Calculated properties

We ran PBE on TiMo₂NiGe₈ [Pm, monoclinic] (-1% biaxial strain parallel to (010)) and found that its density of electronic states g(E) within roughly 0.4 eV on either side of the Fermi level is 0.359 states/eV per atom, its strain energy is 2.617 meV atom⁻¹ and its mean in-plane stress (negative in compression) is -2.438 GPa. We ran PBE on TiPdSi2 [Pmc21] (+2% biaxial strain in the (010) plane, other dimensions held) and found that its density of electronic states g(E) within roughly 0.4 eV on either side of the Fermi level is 0.575 states/eV per atom, its strain energy is 10.46 meV atom⁻¹ and its mean in-plane stress (negative in compression) is 5.461 GPa. When Li4Fe4As3Bi [P4mm] (-2.4% uniaxial strain along [001], other dimensions held) is calculated with PBEsol, the density of electronic states g(E) within roughly 0.4 eV on either side of the Fermi level is 0.653 states/eV per atom, the spin polarization P close to the Fermi level is -28.42 % and the maximum atom-resolved spin moment is 0.377 μ_B. We ran PBEsol on spinel-type Fe₂AlO₄ ((111) plane strained biaxially by +1.5%, remaining dimensions unchanged) and found that its density of electronic states g(E) within roughly 0.4 eV on either side of the Fermi level is 0.441 states/eV per atom, its spin polarization P close to the Fermi level is -74.55 %, its maximum atom-resolved spin moment is 3.833 μ_B, its strain energy is 5.997 meV atom⁻¹ and its mean in-plane stress (negative in compression) is 6.564 GPa. We ran PBEsol on MgTi₂O₄ [Fd3̄m, cubic] (-1% biaxial strain parallel to (001)) and found that its density of electronic states g(E) within roughly 0.4 eV on either side of the Fermi level is 0.563 states/eV per atom, its spin polarization P close to the Fermi level is 5.49 % and its maximum atom-resolved spin moment is 0.108 μ_B. When NbMoTe₄ [Pmma, orthorhombic] (at a pressure of 2 GPa) is calculated with PBEsol (remark: doubtful), the density of electronic states g(E) within roughly 0.4 eV on either side of the Fermi level is 0.529 states/eV per atom. We ran LDA+SOC on Nb₃Ru₂Al₇ [Fmmm, orthorhombic] (-1.5% biaxial strain parallel to (100)) and found that its density of electronic states g(E) within roughly 0.4 eV on either side of the Fermi level is 0.702 states/eV per atom. When Ta₃Mo₂CrN₆ [C2/m, monoclinic] (-0.75% biaxial strain parallel to (001)) is calculated with PBE, the density of electronic states g(E) within roughly 0.4 eV on either side of the Fermi level is 0.382 states/eV per atom, the strain energy is 2.549 meV atom⁻¹ and the mean in-plane stress (negative in compression) is -4.985 GPa. When SiMo4Ge7 [Pm] (+1% biaxial strain in the (001) plane) is calculated with r²SCAN, the density of electronic states g(E) within roughly 0.4 eV on either side of the Fermi level is 0.120 states/eV per atom, the strain energy is 3.433 meV atom⁻¹ and the mean in-plane stress (negative in compression) is 3.495 GPa. When TaCrN2 [P-6] is calculated with r2SCAN+rVV10, the density of electronic states g(E) within roughly 0.4 eV on either side of the Fermi level is 0.308 states/eV per atom, the spin polarization P close to the Fermi level is 50.30 % and the maximum atom-resolved spin moment is 1.945 μ_B. When Ta₂NbP₃ [P6̄2m, hexagonal] is calculated with PBEsol, the density of electronic states g(E) within roughly 0.4 eV on either side of the Fermi level is 0.212 states/eV per atom. When Hg-1223 (HgBa₂Ca₂Cu₃O₈) (+0.5% biaxial strain parallel to (001)) is calculated with PBE+D3 (remark: doubtful: the average over energy may be far from the value at the Fermi level itself, and can even change the other way), the density of electronic states g(E) within roughly 0.4 eV on either side of the Fermi level is 0.147 states/eV per atom.